Calculations on Rh2NiSb3 (space group P21/m, monoclinic) (spin-restricted) with r²SCAN+rVV10 yield a density of 9.51 g/cm³, a cohesive energy of 4.59 eV/atom and a states at Fermi level of 0.524 per eV per atom.

With r²SCAN+U, we obtain for RhSc3FeCu3O9 (space group P3m1, trigonal) a density of 5.04 g/cm³ and an energy above competing phases of 25 meV/atom.

Calculations on TiSrF6 (space group I4/m, tetragonal) with DFT (r2SCAN) yield an energy of formation of -3.91 eV/atom.

With r²SCAN+DMFT at 600 K with a fixed double counting, we obtain for LiScMg2Cr4Si4 (space group Pm) a magnetic ions' share of the states at the poorer edge of the gap by DMFT, taken as 0 if there is no gap or a wide band sets it of 0.00 %.

With DFT (r2SCAN), we obtain for Ag4NiPa (space group Cmcm, orthorhombic) a theoretical band gap of 0.00 eV.

Calculations on VNb2O7 (space group P21, monoclinic) with r²SCAN+U+rVV10 (remark: the magnetic order is undecided) yield a net moment of 0.10 μB/atom.

With hybrid DFT (HSE06), we obtain for ZrP2S6 (space group C2/m, monoclinic) a theoretical band gap of 1.73 eV.

With DFT (r2SCAN), we obtain for Sn4Sc3B (space group P2/c, monoclinic) a volume of 21.1 Å³/atom.